Calculated properties

[PET-MAD-S 1.6 (machine-learned potential)] CdZnTe₂ (11-20) (R3m, #160), thickness t = 4.5 Å: surface energy γ = 0.25 J/m^2
[DFT-PBE] W (Im-3m), (110) surface, 11.3 Å film: mean nearest-neighbour distance = 2.706 Å, slab thickness d between the centres of the outermost atoms = 8.862 Å, shortest interatomic distance d_min = 2.693 Å
[DFT (LDA)] Ti6C5N (C2/m), (010) surface, 13.5 Å film: mean density of states in a window of roughly ±0.2 eV centred on E_F = 0.317 states/eV per atom
[DFT (LDA)] Ti₆InAlC₂ (P4/mmm, #123) (remark: doubtful: the average over energy may be far from the value at the Fermi level itself, and can even change the other way): mean density of states in a window of roughly ±0.4 eV centred on E_F = 0.674 states/eV per atom
[DFT-PBEsol] CsCl-type MgAu (110), thickness t = 9.2 Å (remark: doubtful): mean density of states in a window of roughly ±0.2 eV centred on E_F = 0.369 states/eV per atom
[DFT (LDA)] ZrTe2 (P-3m1), Br substituting for Te, under -0.75% of biaxial strain in the (0001) plane, 1 in 18: mean density of states in a window of roughly ±0.4 eV centred on E_F = 0.368 states/eV per atom
[DFT-PBEsol] Hg4ZnTe5 (R3m): volume = 33.3 A^3/atom
[DFT-PBE] OsRhAl₂ (Fm-3m, #225): calculated E_gap = 0.00 eV
[DFT-r2SCAN] TaNb₃AsP₃ (Cm, #8): volume = 16.3 A^3/atom
[rSCAN] alpha-quartz silicon(IV) oxide (0001), thickness t = 10.9 Å (remark: doubtful: it includes the strain energy of another functional's geometry): surface energy γ = 2.56 J/m^2; vs experiment: SiO2 (quartz, P3121): mean surface energy = 0.78 J/m² (powder)
[DFT (LDA)] SnGeSi (P3m1, #156), point defect V_Ge⁰ (next to 4 Sn), 24-atom host supercell: mean density of states in a window of roughly ±0.4 eV centred on E_F = 0.274 states/eV per atom
[DFT-PBE] FePt2Ni (P4/mmm), Mn substituting for Fe, 25% Mn: lattice parameter along the a axis = 3.866 Å, lattice constant c = 3.698 Å, mean dopant-site bond length (CN = 12) = 2.708 Å, relative change in volume per atom = 0.556 %
[PBE+D3(BJ)] HfPtSe₂Te₂ (Pm, #6), two-dimensional (2D) nanosheet, number of layers: 1: cleavage energy = 0.53 J/m^2
[DFT-PBE] ZrPtSi₂ (010) (Pmc2₁, #26), thickness t = 20.8 Å: mean density of states in a window of roughly ±0.2 eV centred on E_F = 0.596 states/eV per atom
[PET-OMAD-S+D3(BJ) (machine-learned potential)] ZrSn3Se8 (P-3m1), sheet, 1 layer: cleavage energy = 0.59 J/m^2
[DFT-r2SCAN] half-Heusler ZrPdSn, point defect In_Sn, 1/8 substitution: lattice parameter along the a axis = 6.362 Å, mean dopant-site bond length (CN = 4) = 2.772 Å, relative change in volume per atom = 0.238 %
[PET-MAD-S 1.6 (machine-learned potential)] TaWGe₂Si₂ (Amm2, #38) (remark: without LO-TO splitting): highest Γ-point phonon frequency = 332 1/cm
[revTPSS] GeSe2 (Fdd2), Ga substituting for Ge (site 1 of 2), 1 in 12 (remark: doubtful: it includes the strain energy of another functional's geometry): substitution energy E_sub = 0.03 eV
[DFT-PBE] HfZrO4 (Pmmn), (100) surface, 3.5 Å film: calculated E_gap = 3.66 eV
[DFT-PBEsol] Zn₂SeTe (11-20) (P3m1, #156), thickness t = 6.2 Å: ionization energy = 5.64 eV
[r²SCAN+D3(BJ)] NbW₂S₆, point defect Bi_S (next to 1 Nb and 2 W) in a sheet, 1/30 substitution (remark: doubtful: it includes the strain energy of another functional's geometry): substitution energy E_sub = 2.65 eV
[DFT-HSE06] Al2AsSb (R3m), (11-20) surface, 6.2 Å film: ionization energy = 5.48 eV
[PET-OMAD-S (machine-learned potential)] α-zirconium (10-10) (P6₃/mmc, #194), thickness t = 13.8 Å: surface energy γ = 1.70 J/m^2; vs experiment: Zr (α (hcp), P63/mmc): mean surface energy = 1.9 J/m²
[AM05] Ru₂AlGe (P4/mmm, #123): bulk modulus B = 240 GPa
[DFT-r2SCAN] FeNiB₂ (010) (Pmc2₁, #26), thickness t = 3.9 Å (remark: doubtful): work function φ = 5.32 eV
[DFT-PBE] TaNbP2 (Imm2), (010) surface, 10.0 Å film: surface energy γ = 2.69 J/m^2
[DFT-PBEsol] Pt₃Pd₂ (C2/m, #12): volume = 14.8 A^3/atom
[vdW-DF2] Ti2NbAl9 (P-1), neutral Al vacancy (site 4 of 4), 24-atom cell, from the pure elements (remark: doubtful: it includes the strain energy of another functional's geometry): formation energy = 1.89 eV
[DFT-PBEsol] dinickel germanide (P6₃/mmc, #194), point defect Si_Ge, 1/12 substitution: substitution energy E_sub = -0.69 eV
[PBE0@PBE] AlGaCl6 (C2), sheet, 1 layer: E_vac − E_CBM = 3.17 eV
[SCAN] chromium thiobromide (Pmmn, #59), two-dimensional (2D) nanosheet, number of layers: 2: net magnetic moment μ = 1.00 μB per atom
[DFT-PBE] NbW₂CN₂ (P3m1, #156), point defect V_N⁰ (next to 6 W), 24-atom supercell, referenced to the pure elements: formation energy = 1.81 eV